First-principles data

cubic Co in Fm-3m, #225, Cl atom adsorption on the (111) surface, surface: vicinal (332) (unreconstructed), step: B (close-packed, triangular microfacet), terrace width: 11.3 Å, coverage: 1 Cl/7.3 Å of step, site: hcp at step, coordination: 1 Co_edge + 2 Co_terrace by PBEsol => magnetic moment of Cl 0.1 μB